Computed values

DFT-r2SCAN gives KAgSeF6 (space group P312) a principal EFG component V_zz at the K site of 0.32 ×10²¹ V/m², a K-site field-gradient asymmetry parameter of 0.00, a size of the K NMR quadrupolar coupling C_Q of 0.468 MHz, a position of the highest-frequency peak in the potassium NQR spectrum of 0.234 MHz, a principal EFG component V_zz at the Ag site of 5.44 ×10²¹ V/m² and an Ag-site field-gradient asymmetry parameter of 0.00.